1. tetragonal BCNiZr (P4/nmm), (0 0 1) surface plane, slab: large: r2SCAN meta-GGA adsorption energy of Cl by r2SCAN -1.44 eV
2. tetragonal In₂TaTi₃ (P4/mmm), (1 1 0) surface plane: r2SCAN meta-GGA adsorption energy of Cl by r2SCAN -3.01 eV, adsorption energy of OH by r2SCAN -2.72 eV, adsorption energy of Cl less that of OH by r2SCAN -0.298 eV
3. tetragonal Al₅CoMn (P4/mmm), (1 1 2) surface plane: r2SCAN meta-GGA adsorption energy of Cl by r2SCAN -1.645 eV
4. tetragonal ordered HgSe₀.₅S₀.₅ (P4̄m2), (1 1 2) surface plane, slab: large: r2SCAN meta-GGA adsorption energy of Cl by r2SCAN 0.95 eV
5. tetragonal AsCuSiZr (P4/nmm), (0 0 1) surface plane, slab: large: r2SCAN meta-GGA adsorption energy of Cl by r2SCAN -1.72 eV
6. orthorhombic BMgRu (Pnma), (1 0 1) surface plane, slab: large: r2SCAN meta-GGA adsorption energy of Cl by r2SCAN -2.13 eV, adsorption energy of OH by r2SCAN -1.83 eV, adsorption energy of Cl less that of OH by r2SCAN -0.301 eV